Simulation summary

tetragonal CoAg6Al (P4/mmm, no. 123) | EAM (force field) (remark: not the ground state) | c44 54.94 GPa | highest phonon frequency at q = 0 for the cell used in the calculation 237.2 1/cm | ν_VRH 0.345 | polycrystalline longitudinal sound velocity 4.168 km/s | transverse sound velocity vt of the polycrystalline aggregate 2.025 km/s | elastic-constant Debye temperature TD 267.5 K
Sr2UMgO6 (Fm-3m) | r2SCAN | c44 59.94 GPa | ν_VRH 0.286 | polycrystalline longitudinal sound velocity 5.659 km/s | transverse sound velocity vt of the polycrystalline aggregate 3.096 km/s | elastic-constant Debye temperature TD 427.5 K